Ba3GeN in C2/m, No. 12 / r2SCAN+rVV10 shifted to the HSE06 gap / refractive index at long wavelengths: 3.73 / electronic permittivity: 13.9 / refractive index at 589 nm: 3.38 / birefringence at long wavelengths: 0.378 / birefringence at 589 nm: 0.517 / onset of direct absorption at 1 per μm: 0.63 eV
SnScCsF6 in P3, No. 143 / r2SCAN shifted to the HSE06 gap / refractive index at long wavelengths: 1.56 / electronic permittivity: 2.44 / refractive index at 589 nm: 1.58 / birefringence at long wavelengths: 0.047 / birefringence at 589 nm: 0.051 / Abbe number: 39
C19H15N3O in P-1, No. 2 / r2SCAN+rVV10 shifted to the HSE06 gap / refractive index at long wavelengths: 1.79 / electronic permittivity: 3.19 / refractive index at 589 nm: 1.83 / birefringence at long wavelengths: 0.245 / birefringence at 589 nm: 0.280 / Abbe number: 24
C18H17N3O2 in P-1, No. 2 / r2SCAN+rVV10 shifted to the HSE06 gap / refractive index at long wavelengths: 1.80 / electronic permittivity: 3.23 / refractive index at 589 nm: 1.87 / birefringence at long wavelengths: 0.259 / birefringence at 589 nm: 0.353 / Abbe number: 11
NpKCl5 in C2/c, No. 15 / r2SCAN+rVV10 shifted to the HSE06 gap / refractive index at long wavelengths: 1.72 / electronic permittivity: 2.98 / refractive index at 589 nm: 1.76 / birefringence at long wavelengths: 0.081 / birefringence at 589 nm: 0.091 / Abbe number: 30
C3H3F3NNaO3S in Pnma, No. 62 / r2SCAN+rVV10 shifted to the HSE06 gap / refractive index at long wavelengths: 1.49 / electronic permittivity: 2.23 / refractive index at 589 nm: 1.50 / birefringence at long wavelengths: 0.044 / birefringence at 589 nm: 0.047 / Abbe number: 73
Bi3O4At in P4/mmm, No. 123 / r2SCAN shifted to the HSE06 gap+SOC / refractive index at long wavelengths: 2.98 / electronic permittivity: 8.85 / refractive index at 589 nm: 2.96 / birefringence at long wavelengths: 0.390 / birefringence at 589 nm: 0.032 / onset of direct absorption at 1 per μm: 0.78 eV
ReAcO4F2 in P1, No. 1 / r2SCAN shifted to the HSE06 gap / refractive index at long wavelengths: 1.78 / electronic permittivity: 3.17 / refractive index at 589 nm: 1.81 / birefringence at long wavelengths: 0.036 / birefringence at 589 nm: 0.039 / Abbe number: 35